Calculated properties

We ran DFT-LDA on spinel CdRh2O4 (remark: doubtful: it includes the strain energy of another functional's geometry) and found that its E_f is -1.05 eV atom⁻¹.